formula, symmetry, functional, result
Sn2GeTe6, "P-3m1, trigonal", rev-vdW-DF2, volume per atom 30.2 Å3/atom
MnIr3O8, "R-3m, rhombohedral", rev-vdW-DF2+SOC, magnetic moment per atom 0.20 μB per atom